Calculated properties

DFT-r2SCAN gives an In atom (bonded to 5 O; 2.46 Å from the defect) at an O vacancy (charge +2; the missing O was bonded to 1 In, 1 Ga and 2 Zn; nearest metals Ga at 2.4 Å, In at 2.5 Å, Zn at 2.5 Å, Zn at 2.8 Å and Ga at 3.2 Å) in low-density a-InGaZnO4 model with ρ = 5.53 g·cm⁻³ (remark: such values missed their lab check, which had only other elements; a learned potential made the glass) a ¹¹⁵In quadrupolar coupling constant C_Q of -382 MHz and a quadrupole asymmetry parameter η of 0.67.